Simulation summary

WReS4, sheet by GGA-PBEsol → E_vac − EF 4.4 eV
CaPb₃I₈ (calcium lead iodide), nanosheet, +1.5% biaxial strain in its plane by r2SCAN+rVV10 → E_strain 1.825 meV/atom, average in-plane stress (tensile positive) 0.317 N/m